DFT results

V5S4 [I4/m], (101) facet, film thickness 5.9 Å; DFT-r2SCAN; surface energy per unit area: 1.60 J m⁻²
ordered Cs0.8K0.2Au [P4/mmm], (110) facet, film thickness 5.9 Å; DFT-r2SCAN; surface energy per unit area: 0.19 J m⁻²